YVF5 [C2/c] / r2SCAN+U / bulk-to-shear modulus ratio 2.68 / longitudinal speed of sound 6.17 km s⁻¹ / transverse speed of sound 3.08 km s⁻¹ / mean sound velocity v_m 3.45 km s⁻¹ / T_Debye 416 K / minimum lattice contribution to the thermal conductivity 1.1 W/m·K
Sr2NdCu2NbO8 [I4/mcm] / DFT (r2SCAN) / bulk-to-shear modulus ratio 1.82 / longitudinal speed of sound 6.30 km s⁻¹ / transverse speed of sound 3.55 km s⁻¹ / mean sound velocity v_m 3.95 km s⁻¹ / T_Debye 505 K / minimum lattice contribution to the thermal conductivity 1.4 W/m·K